First-principles data

crystal	system	theory	electron affinity [eV]
SiP	2D sheet	HSE06@PBE	3.6
Bi2Sb4Se6Te3	2D sheet	r2SCAN	4.8